DFT-PBEsol run on Ga₂Al₂P₃As [Pm], +1.2% uniaxial deformation along [100] finished: longest distance from Ga to its first shell of neighbours = 2.441 Å, mean transverse strain = -0.289 %
DFT-PBE run on β-GaAlO₃ [C2/m], +3% uniaxial deformation along [010] finished: longest distance from Ga to its first shell of neighbours = 2.138 Å, mean transverse strain = -0.823 %
DFT-PBE run on Ga₃AlAs₄ [Amm2], -4.5% uniaxial deformation along [001] finished: longest distance from Ga to its first shell of neighbours = 2.489 Å, mean transverse strain = 1.502 %
DFT-PBE run on InGa₂Al₂Sb₅ [Cm], (010) in-plane biaxial strain of +2.4% finished: longest distance from Ga to its first shell of neighbours = 2.763 Å, strain normal to the (010) plane = -1.213 %
DFT-PBEsol run on Ga₂AlP₃ [Cmc2₁], (100) in-plane biaxial strain of +0.8% finished: longest distance from Ga to its first shell of neighbours = 2.379 Å, strain normal to the (100) plane = -0.467 %
DFT-r2SCAN run on InGa2AlSb4 [Pmm2], at 6 GPa finished: longest distance from Ga to its first shell of neighbours = 2.593 Å, change in volume = -8.985 %
DFT-PBE run on Ga₅AlN₄P₂ [Cm], (001) in-plane biaxial strain of +2% finished: longest distance from Ga to its first shell of neighbours = 2.323 Å, strain normal to the (001) plane = -1.416 %
rev-vdW-DF2 run on copper gallium oxide [Cmc2₁], -0.8% uniaxial deformation along [001] finished: longest distance from Ga to its first shell of neighbours = 1.996 Å, mean transverse strain = 0.214 %
DFT-PBE run on InGaAl2O6 [Cm], -1% uniaxial strain along [100] finished: longest distance from Ga to its first shell of neighbours = 1.948 Å, mean transverse strain = 0.307 %
DFT-PBEsol run on TiMnGa₂ [Cmmm], (001) in-plane biaxial strain of +0.75% finished: longest distance from Ga to its first shell of neighbours = 2.769 Å, strain normal to the (001) plane = -0.717 %
DFT-r2SCAN run on InGaSe2 [I222], +1.5% biaxial strain in the (001) plane finished: longest distance from Ga to its first shell of neighbours = 3.469 Å, strain normal to the (001) plane = -1.134 %
DFT-PBE run on InGa₂AlP₄ [Pm], +2% uniaxial deformation along [001] finished: longest distance from Ga to its first shell of neighbours = 2.447 Å, mean transverse strain = -0.449 %
DFT-PBE run on CaGa₄O₇ [C2/c], -3% uniaxial deformation along [001] finished: longest distance from Ga to its first shell of neighbours = 1.910 Å, mean transverse strain = 0.873 %
DFT-PBE run on Ga7AlAs8 [Cm], +1% biaxial strain in the (100) plane finished: longest distance from Ga to its first shell of neighbours = 2.516 Å, strain normal to the (100) plane = -0.455 %
DFT-PBE run on CuGaW₂O₈ [P2], (010) in-plane biaxial strain of +1% finished: longest distance from Ga to its first shell of neighbours = 2.071 Å, strain normal to the (010) plane = -0.983 %
DFT-PBE run on In₃GaAlSb₅ [Cm], +1.5% uniaxial deformation along [100] finished: longest distance from Ga to its first shell of neighbours = 2.736 Å, mean transverse strain = -0.323 %
DFT-PBEsol run on Ni₂GaAs [Pmc2₁], (001) in-plane biaxial strain of -2% finished: longest distance from Ga to its first shell of neighbours = 2.495 Å, strain normal to the (001) plane = 2.325 %
DFT-PBEsol run on CuGaAl [Fmmm], +3% biaxial strain in the (001) plane (remark: doubtful) finished: longest distance from Ga to its first shell of neighbours = 3.268 Å
DFT-PBEsol run on Ga₃ScO₆ [Cm], (001) in-plane biaxial strain of -2.4% finished: longest distance from Ga to its first shell of neighbours = 2.065 Å, strain normal to the (001) plane = 1.736 %
DFT-PBE run on Zr₃Ta₃Ga₄ [Amm2], (001) in-plane biaxial strain of +0.8% finished: longest distance from Ga to its first shell of neighbours = 2.890 Å, strain normal to the (001) plane = -0.539 %
DFT-PBEsol run on Sc₆GaN₇ [Immm], (001) in-plane biaxial strain of +1% finished: longest distance from Ga to its first shell of neighbours = 2.256 Å, strain normal to the (001) plane = -0.464 %
DFT-PBE run on InGaAsSb [Pmm2], (001) in-plane biaxial strain of +1.2% finished: longest distance from Ga to its first shell of neighbours = 2.691 Å, strain normal to the (001) plane = -1.138 %
DFT-PBE run on alpha-Ga4GeO8 [C2/m], at 6 GPa finished: longest distance from Ga to its first shell of neighbours = 2.081 Å, change in volume = -4.018 %
DFT-PBEsol run on In₂Ga₃AlN₆ [Cm], (001) in-plane biaxial strain of -3% finished: longest distance from Ga to its first shell of neighbours = 1.978 Å, strain normal to the (001) plane = 2.375 %